Simulation summary

Calculations on Zn on Bi's site in Bi2ZrO5 (Pnma) with a hydrogen-like model (on r2SCAN's band mass) (remark: a hydrogen-like estimate) yield an acceptor level above the VBM of 0.00 eV and a deepest defect transition level, from the nearer of the VBM and CBM of 0.00 eV.

With r2SCAN+rVV10, against HSE06's band edges, we obtain for potassium incorporated on the rhodium sublattice in RhSe2Cl7 (P21/c, #14) an acceptor level above the VBM of 1.98 eV and a deepest defect transition level, from the nearer of the VBM and CBM of 1.27 eV.

With r2SCAN, against HSE06's band edges, we obtain for a nitrogen interstitial in ordered Sn0.5Ge0.25Si0.25 (I-42d, #122) an acceptor level above the VBM of 0.45 eV and a deepest defect transition level, from the nearer of the VBM and CBM of 0.14 eV.

With r2SCAN, against HSE06's band edges, we obtain for calcium incorporated on the indium sublattice in In2AlP3 (I-4m2, #119) an acceptor level above the VBM of 0.27 eV and a deepest defect transition level, from the nearer of the VBM and CBM of 0.27 eV.